First-principles data

| Crystal | Case | Method | Remark | net Bader charge of the zirconium atom under attack [e] | Bader charge on the leaving O atom [e] | AIM charge on the attacking hydrogen atom from the reactant molecule [e] | Bader charge on the transferred H atom [e] |
|---|---|---|---|---|---|---|---|
| a-ZrO₂ | reaction Zr-O + H2 → Zr-H + H-O of one molecule with one Zr-O bond, at one 2.12 Å bond picked as typical, with the attacked Zr bonded to 7 O, and the leaving O to 3 Zr at angles of 107° and 108° to the bond, at the transition state | r2SCAN+rVV10 | a learned potential made the glass; other bonds change too; the attacked bond doesn't fully break | 2.64 | -1.28 | -0.45 | 0.47 |